formula & space group & theory & DOS within ~0.4 eV of E$_{F}$ [states/eV per atom] \\
\hline
Ti$_{3}$Mo$_{2}$Si$_{3}$ & Amm2, #38 & r²SCAN & 0.690 \\